Computed values

Calculations on the reaction I* + H* → HI(g) (recombinative desorption) at neighbouring atoms of two dimers in one row (Si-I and Ge-H) on otherwise clean, 2×1-reconstructed silicon(001) (cell area 2.36 nm²) with r2SCAN+rVV10 (remark: its k-points omit Γ, so the gap may be too wide) yield a calculated thin-slab band gap including surface states before the reaction of 0.58 eV.